1. Cs2KSb2Br9 (P-3m1): r2SCAN+rVV10 shear modulus 8 GPa, elastic modulus 20 GPa
2. Hf3Ti7Ga3Sb3 (P-62m): r2SCAN+rVV10 average volume per atom 18 Å³/atom
3. InGaAlSb3 (Imm2, #44): r2SCAN+rVV10 shear modulus 29 GPa, elastic modulus 73 GPa
4. Rb2CaH4 (I4/mmm, #139): a fit to the RPA's screening (on r2SCAN's bands) range-separation parameter μ 1.16 Å⁻¹
5. Cu2ZnSiTe2Se2 (C2, #5): the study of doping limits (r2SCAN+rVV10, against HSE06's band edges) depth of the n-type pinning level below the bottom of the conduction band 1.01 eV, p-type doping limit above the VBM -0.11 eV
6. Ba5Zn6 (Cmmm, #65): r2SCAN density 4.90 g/cm3, energy above the convex hull of competing phases 30 meV per atom, cohesive energy 1.90 eV/atom, DOS(EF) 0.93 per eV per atom
7. (100) In2SeS2 surface (I4_1md, #109): r2SCAN surface formation energy 0.5 J m⁻²
8. Hf3ZrO8 (P1, #1): r2SCAN density 9.33 g/cm3, energy above the convex hull of competing phases 20 meV per atom, cohesive energy 7.73 eV/atom